Calculated properties

formula, space group, case, theory, remark, result
C12H24MgO2, P-1, hole-type charge carriers, HSE06 + spin-orbit coupling, "The holes are so heavy that they may hop rather than move in bands, which the calculation assumes", "Seebeck coefficient (1e+18 cm⁻³ doping, 600 K) 698 uV/K; Seebeck coefficient (1e+19 cm⁻³ doping, 600 K) 499 uV/K; Seebeck coefficient (1e+20 cm⁻³ doping, 600 K) 299 uV/K; Seebeck coefficient (1e+21 cm⁻³ doping, 600 K) 75 uV/K"
MgPdTeO6, P-31c, hole-type charge carriers, r2SCAN + spin-orbit coupling, -, "Seebeck coefficient (1e+18 cm⁻³ doping, 600 K) 828 uV/K; Seebeck coefficient (1e+19 cm⁻³ doping, 600 K) 630 uV/K; Seebeck coefficient (1e+20 cm⁻³ doping, 600 K) 431 uV/K; Seebeck coefficient (1e+21 cm⁻³ doping, 600 K) 231 uV/K"
SnSO4, Pnma, holes, r2SCAN + spin-orbit coupling, -, "Seebeck coefficient (1e+18 cm⁻³ doping, 600 K) 723 uV/K; Seebeck coefficient (1e+19 cm⁻³ doping, 600 K) 524 uV/K; Seebeck coefficient (1e+20 cm⁻³ doping, 600 K) 328 uV/K; Seebeck coefficient (1e+21 cm⁻³ doping, 600 K) 144 uV/K"
La4Ge3, I-43d, free carriers (electrons), HSE06 + spin-orbit coupling, -, "Seebeck coefficient (1e+18 cm⁻³ doping, 600 K) 17 uV/K; Seebeck coefficient (1e+19 cm⁻³ doping, 600 K) 5 uV/K; Seebeck coefficient (1e+20 cm⁻³ doping, 600 K) -77 uV/K; Seebeck coefficient (1e+21 cm⁻³ doping, 600 K) -99 uV/K"
SiSe2, I4/mcm, holes, r2SCAN + spin-orbit coupling, -, "Seebeck coefficient (1e+18 cm⁻³ doping, 600 K) 648 uV/K; Seebeck coefficient (1e+19 cm⁻³ doping, 600 K) 450 uV/K; Seebeck coefficient (1e+20 cm⁻³ doping, 600 K) 258 uV/K; Seebeck coefficient (1e+21 cm⁻³ doping, 600 K) 104 uV/K"
PtBe5, F-43m, free carriers (electrons), r2SCAN + spin-orbit coupling, "The undoped crystal's own electrons and holes change the coefficient by 10 μV/K or more up to 10¹⁹ per cm³ at 300 K, up to 10²⁰ at 600 K and up to 10²¹ at 900 K, and the second set's often at heavier doping and lower temperature too. Those values, of which some even have their sign reversed, hang on the gap, and on giving electrons and holes the same relaxation time. HSE06 gives these bands a gap of 0.31 eV", "Seebeck coefficient (1e+18 cm⁻³ doping, 600 K) 93 uV/K; Seebeck coefficient (1e+19 cm⁻³ doping, 600 K) 75 uV/K; Seebeck coefficient (1e+20 cm⁻³ doping, 600 K) -98 uV/K; Seebeck coefficient (1e+21 cm⁻³ doping, 600 K) -132 uV/K"
Cs3ZnCl5, I4/mcm, free carriers (electrons), r2SCAN + spin-orbit coupling, -, "Seebeck coefficient (1e+18 cm⁻³ doping, 600 K) -484 uV/K; Seebeck coefficient (1e+19 cm⁻³ doping, 600 K) -289 uV/K; Seebeck coefficient (1e+20 cm⁻³ doping, 600 K) -118 uV/K"
BiN2F5, Immm, electrons, HSE06 + spin-orbit coupling, -, "Seebeck coefficient (1e+18 cm⁻³ doping, 600 K) -648 uV/K; Seebeck coefficient (1e+19 cm⁻³ doping, 600 K) -450 uV/K; Seebeck coefficient (1e+20 cm⁻³ doping, 600 K) -258 uV/K; Seebeck coefficient (1e+21 cm⁻³ doping, 600 K) -102 uV/K"
TlAsF6, R-3, electrons, r2SCAN + spin-orbit coupling, -, "Seebeck coefficient (1e+18 cm⁻³ doping, 600 K) -673 uV/K; Seebeck coefficient (1e+19 cm⁻³ doping, 600 K) -475 uV/K; Seebeck coefficient (1e+20 cm⁻³ doping, 600 K) -280 uV/K; Seebeck coefficient (1e+21 cm⁻³ doping, 600 K) -113 uV/K"
AgAsF6 (silver hexafluoroarsenate), R-3, free carriers (electrons), HSE06 + spin-orbit coupling, -, "Seebeck coefficient (1e+18 cm⁻³ doping, 600 K) -522 uV/K; Seebeck coefficient (1e+19 cm⁻³ doping, 600 K) -326 uV/K; Seebeck coefficient (1e+20 cm⁻³ doping, 600 K) -146 uV/K"
ZrCuSiAs-type LaZnAsO, P4/nmm, hole-type charge carriers, r2SCAN + spin-orbit coupling, "The undoped crystal's own electrons and holes change the coefficient by 10 μV/K or more up to 10¹⁸ per cm³ at 900 K, and the second set's often at heavier doping and lower temperature too. Those values hang on the gap, and on giving electrons and holes the same relaxation time. r2SCAN usually makes a gap too narrow. HSE06 gives these bands a gap of 1.21 eV", "Seebeck coefficient (1e+18 cm⁻³ doping, 600 K) 594 uV/K; Seebeck coefficient (1e+19 cm⁻³ doping, 600 K) 399 uV/K; Seebeck coefficient (1e+20 cm⁻³ doping, 600 K) 220 uV/K; Seebeck coefficient (1e+21 cm⁻³ doping, 600 K) 80 uV/K"
CdAsP, I212121, hole-type charge carriers, HSE06 + spin-orbit coupling, -, "Seebeck coefficient (1e+18 cm⁻³ doping, 600 K) 605 uV/K; Seebeck coefficient (1e+19 cm⁻³ doping, 600 K) 408 uV/K; Seebeck coefficient (1e+20 cm⁻³ doping, 600 K) 217 uV/K; Seebeck coefficient (1e+21 cm⁻³ doping, 600 K) 67 uV/K"
antiperovskite Ca3SnO, Pm-3m, free carriers (electrons), r2SCAN + spin-orbit coupling, "The undoped crystal's own electrons and holes change the coefficient by 10 μV/K or more up to 10¹⁸ per cm³ at 300 K, up to 10¹⁹ at 600 K and up to 10²⁰ at 900 K, and the second set's often at heavier doping and lower temperature too. Those values hang on the gap, and on giving electrons and holes the same relaxation time. r2SCAN usually makes a gap too narrow. HSE06 gives these bands a gap of 0.23 eV", "Seebeck coefficient (1e+18 cm⁻³ doping, 600 K) -29 uV/K; Seebeck coefficient (1e+19 cm⁻³ doping, 600 K) -125 uV/K; Seebeck coefficient (1e+20 cm⁻³ doping, 600 K) -97 uV/K"
Ba2P7Br, P21/m, hole-type charge carriers, HSE06 + spin-orbit coupling, -, "Seebeck coefficient (1e+18 cm⁻³ doping, 600 K) 639 uV/K; Seebeck coefficient (1e+19 cm⁻³ doping, 600 K) 441 uV/K; Seebeck coefficient (1e+20 cm⁻³ doping, 600 K) 248 uV/K; Seebeck coefficient (1e+21 cm⁻³ doping, 600 K) 77 uV/K"
CaPdP2O7, Imma, holes, HSE06 + spin-orbit coupling, -, "Seebeck coefficient (1e+18 cm⁻³ doping, 600 K) 700 uV/K; Seebeck coefficient (1e+19 cm⁻³ doping, 600 K) 501 uV/K; Seebeck coefficient (1e+20 cm⁻³ doping, 600 K) 301 uV/K; Seebeck coefficient (1e+21 cm⁻³ doping, 600 K) 86 uV/K"
Y3CuSnS7, P63, electrons, r2SCAN + spin-orbit coupling, -, "Seebeck coefficient (1e+18 cm⁻³ doping, 600 K) -642 uV/K; Seebeck coefficient (1e+19 cm⁻³ doping, 600 K) -444 uV/K; Seebeck coefficient (1e+20 cm⁻³ doping, 600 K) -251 uV/K; Seebeck coefficient (1e+21 cm⁻³ doping, 600 K) -82 uV/K"